DFT results

[r2SCAN+SOC] HfPtPdCu (I-4m2), +2.4% biaxial strain in the (001) plane, other dimensions held: density of states within about 0.2 eV of the Fermi level = 0.370 states/eV per atom, mean Fermi velocity = 5.529 10⁵ m/s, energy relative to the unstrained cell = 21.92 meV/atom, mean in-plane stress, positive in tension = 8.943 GPa
[optPBE-vdW] Ag3Ni2Ti3 (P-62m, No. 189): density of states within about 0.2 eV of the Fermi level = 0.965 states/eV per atom
[HSEsol] CdZn2Pt6Rh3 (C2/m, No. 12): volume = 14.3 Å³/atom
[r2SCAN] PbZnP2 (I-42d, No. 122), (001) biaxial strain, ε = +2%: lowest optical phonon at the zone centre (negative if imaginary) = 64.40 cm⁻¹
[PBEsol] Ta2Nb2CN3 (Pmm2): elastic Debye temperature = 642.9 K
[r2SCAN] Y2PdAl6 (P-3m1): density of states within about 0.2 eV of the Fermi level = 0.440 states/eV per atom
[HSE06] TlTeH (P-1, No. 2), (100) biaxial strain, ε = -0.8%: calculated band gap = 0.28 eV
[RPA@r2SCAN] NbHf2Sb (P4/mmm, No. 123): energy of formation = -0.38 eV/atom
[r2SCAN] La2Co4AsP3 (Amm2): volume = 16.3 Å³/atom
[PBEsol] Ag2LaSrSb2 (P-3m1, No. 164): volume = 26.7 Å³/atom
[rVV10] TiZrHfSe6 (P312, No. 149), external pressure of 2 GPa: volume = 23.6 Å³/atom
[PET-MAD-S 1.6 (machine-learned potential)] Ti4CN2 (I-4m2): volume = 11.0 Å³/atom
[HSE06] AgLuOSe (P4/nmm, No. 129): density = 8.778 g/cm³, mean distance to the nearest neighbour = 2.495 Å, lattice constant a = 3.905 Å, lattice constant c = 9.372 Å, mean distance from the Lu site to its 4 nearest neighbours = 2.221 Å
[TASK] Pb3Zn3Se5Te (P3m1, No. 156): hole mass (harmonic mean over directions) = 0.589 m_e
[GFN1-xTB (tight binding)] ordered Ga0.75Al0.25As (P3m1, No. 156): volume = 23.4 Å³/atom
[PET-OMat-S (machine-learned potential)] SiGe (P63mc): volume = 22.0 Å³/atom
[r2SCAN] ZnFeTi4 (P4/mmm, No. 123): lattice constant a = 2.966 Å, lattice constant c = 10.27 Å, density = 5.749 g/cm³, mean distance to the nearest neighbour = 2.660 Å, mean distance from Zn to its 12 nearest neighbours = 2.831 Å
[PBEsol] BaB2GeO6 (R-3, No. 148), ε_[0001] = +1.5%, uniaxial: calculated band gap = 4.28 eV
[SevenNet-l3i5 (machine-learned potential)] CaS3 (Aea2) (remark: doubtful: it relaxed to a cell whose proportions differ from the given one's by over 8%): shear modulus (Hill average) = 12.88 GPa, Young's modulus (Hill average) = 34.29 GPa, highest zone-centre vibration of the computed cell = 461.9 cm⁻¹, Poisson's ratio (Hill average) = 0.332, longitudinal speed of sound in a polycrystal = 4.563 km/s, transverse speed of sound in a polycrystal = 2.291 km/s
[PBEsol] In3Rh2 (P-3m1, No. 164), external pressure of 16 GPa: volume = 17.1 Å³/atom
[r2SCAN+SOC] ZnAuY2 (Pm, No. 6) (remark: doubtful: it includes the strain energy of another functional's geometry): energy of formation = -0.70 eV/atom
[MACE-MPA-0 (machine-learned potential)] BaZnBiH (P3m1): bulk modulus = 40 GPa
[PBEsol] AgLaMgSi2 (F222, No. 22): density of states within about 0.4 eV of the Fermi level = 0.395 states/eV per atom
[PBEsol] EuAg2Zn2 (I4/mmm): lowest optical phonon at the zone centre (negative if imaginary) = 87.28 cm⁻¹